At the r2SCAN on HSE06 geometries level, Ni_Hf in monoclinic hafnium oxide (charge 0, spin 1, about C1 symmetry, nucleus: Hf with 7 O at 2.04 to 2.25 Å, 3.82 Å from the atom with the most spin) (remark: hardly checked against measurements for such a metal; the ground state is unsure; the isotropic part lacks core polarization) shows a Hf-177 isotropic HFCC of -8.29 MHz and a ¹⁷⁷Hf anisotropic hyperfine parameter b (A∥ = a + 2b) of -0.30 MHz.
According to DFT-HSE06, a nearest-neighbor V_O–Al_Hf pair in ordered Hf0.5Zr0.5O2 (space group Pc, monoclinic) (polar orthorhombic phase, Hf and Zr in alternate (001) planes, charge +2, spin 1/2, on the O site with 2 Hf and 2 Zr at a mean 2.19 Å, about C1 symmetry, nucleus: Hf with 7 O at 2.04 to 2.50 Å, 2.5 Å from the atom with the most spin) (remark: the isotropic part lacks core polarization) has a Hf-177 isotropic HFCC of -8.56 MHz and a ¹⁷⁷Hf anisotropic hyperfine parameter b (A∥ = a + 2b) of 0.27 MHz.
At the DD-PBE0 on HSE06 geometries level, V_Hf in hafnon (hafnium silicate) (charge -3, spin 1/2, about Cs symmetry, nucleus: Hf with 8 O at 1.96 to 2.36 Å, 2.35 Å from the atom with the most spin) (remark: this charge is never the stable one; the isotropic part lacks core polarization) shows a Hf-177 isotropic HFCC of -12.5 MHz and a ¹⁷⁷Hf anisotropic hyperfine parameter b (A∥ = a + 2b) of -0.53 MHz.